Crystal; Case; Method; Remark; Result
amorphous InGaZnO₄; "O atom (bonded to 2 In, 1 Ga and 1 Zn; 3.08 Å from the defect) at an O vacancy holding two H (charge +2; as one H on metal and a hydroxyl; the missing O was bonded to 3 In and 1 Zn; nearest metals In at 2.0 Å, In at 2.3 Å, In at 2.4 Å, Zn at 2.4 Å and Zn at 3.0 Å)"; LAK on r²SCAN geometries; "such values missed their lab check; a learned potential made the glass"; C_Q(¹⁷O) -2.89 MHz
amorphous In-Ga-Zn-O (In:Ga:Zn = 2:1:1); "O atom (bonded to 2 In and 2 Zn; 2.68 Å from the defect) at an O vacancy holding one H (charge +1; as H on metal; the missing O was bonded to 1 In, 1 Ga and 2 Zn; nearest metals In at 1.9 Å, Zn at 2.0 Å, Zn at 2.1 Å, Ga at 2.2 Å and Ga at 3.6 Å)"; LAK on r²SCAN geometries; "such values missed their lab check; a learned potential made the glass"; C_Q(¹⁷O) -2.20 MHz
amorphous In-Ga-Zn-O (In:Ga:Zn = 1:1:2); "O atom (bonded to 1 In and 3 Zn; 2.91 Å from the defect) at an O vacancy holding one H (charge +1; as H on metal; the missing O was bonded to 2 In and 2 Zn; nearest metals In at 1.9 Å, Zn at 2.5 Å, In at 2.6 Å, Zn at 3.0 Å and Zn at 3.4 Å)"; HSE06 on r²SCAN geometries; "such values missed their lab check; a learned potential made the glass"; C_Q(¹⁷O) -4.25 MHz
In-Zn-O in the amorphous phase (In:Zn at. ratio 1:5); O atom (bonded to 4 Zn at 1.90 to 2.03 Å), defect-free, melt-quenched sample 1; LAK on r²SCAN geometries; "such values missed their lab check; a learned potential made the glass"; C_Q(¹⁷O) -1.07 MHz
amorphous In-Ga-Zn-O (In:Ga:Zn = 4:2:3); "O atom (neighbours Ga at 1.87 Å (which has 4 O), Ga at 1.90 Å (4 O), Zn at 2.10 Å (4 O), In at 2.38 Å (5 O); 2.35 Å from the defect) at interstitial H (charge -1; as H on metal; nearest metals In at 1.9 Å, In at 1.9 Å, Ga at 2.8 Å, Ga at 2.9 Å and In at 3.2 Å)"; LAK on r²SCAN geometries; "such values missed their lab check; a learned potential made the glass; usually not the lowest form at this charge"; "C_Q(¹⁷O) -3.98 MHz; EFG asymmetry parameter η 0.68"
In-Ga-O in the amorphous phase (In:Ga at. ratio 2:1); "O atom (bonded to 3 In and 1 Ga; 3.51 Å from the defect) at interstitial H (charge +1; as a hydroxyl; nearest metals Ga at 2.5 Å, Ga at 2.6 Å, In at 2.7 Å, In at 2.8 Å and In at 2.9 Å)"; HSE06 on r²SCAN geometries; "such values missed their lab check; a learned potential made the glass"; C_Q(¹⁷O) -3.37 MHz
amorphous In-Ga-Zn-O (In:Ga:Zn = 3:1:2); O atom (bonded to 2 In and 2 Zn at 1.91 to 2.29 Å), defect-free, melt-quenched sample 4; r²SCAN; "such values missed their lab check; a learned potential made the glass; the sign means little, as η is near 1"; "C_Q(¹⁷O) 1.82 MHz; EFG asymmetry parameter η 0.96"
In-Ga-O in the amorphous phase (In:Ga at. ratio 3:1); O atom (bonded to 4 In at 2.15 to 2.36 Å), defect-free, melt-quenched sample 3; r²SCAN with semicore states; "such values missed their lab check; a learned potential made the glass"; C_Q(¹⁷O) 2.94 MHz
amorphous In-Ga-Zn-O (In:Ga:Zn = 1:1:4); O atom (bonded to 1 Ga and 3 Zn at 1.85 to 2.10 Å) (the lower in coupling of 2 such), defect-free, melt-quenched sample 1; r²SCAN with semicore states; "such values missed their lab check; a learned potential made the glass"; C_Q(¹⁷O) -1.96 MHz
amorphous In-Ga-Zn oxide (In:Ga:Zn = 2:3:1); O atom (bonded to 2 Ga and 1 Zn at 1.83 to 2.06 Å), defect-free, quenched sample 1; LAK on r²SCAN geometries; "such values missed their lab check; a learned potential made the glass"; C_Q(¹⁷O) 5.11 MHz
amorphous Ga2O3; "O atom (of a hydroxyl; neighbours Ga at 1.89 Å (which has 4 O), Ga at 1.99 Å (5 O); H at 0.985 Å; 0.98 Å from the defect) at interstitial H (charge +1; as a hydroxyl; nearest metals Ga at 2.4 Å, Ga at 2.5 Å, Ga at 2.8 Å, Ga at 3.3 Å and Ga at 3.3 Å)"; r²SCAN; "such values missed their lab check; a learned potential made the glass; includes a lasting rearrangement of the glass; the sign means little, as η is near 1"; "C_Q(¹⁷O) 5.94 MHz; EFG asymmetry parameter η 0.93"
amorphous In-Ga-Zn oxide (In:Ga:Zn = 3:1:1); "O atom (bonded to 1 In and 2 Ga; 3.53 Å from the defect) at interstitial H (charge -1; as a hydroxyl; nearest metals Zn at 2.3 Å, Zn at 2.5 Å, In at 2.5 Å, In at 2.8 Å and Ga at 3.0 Å)"; HSE06 on r²SCAN geometries; "such values missed their lab check; a learned potential made the glass; metals trap two of the electrons, and in HSE06 such forms are almost never as stable as charge +1; includes a lasting rearrangement of the glass"; C_Q(¹⁷O) 6.27 MHz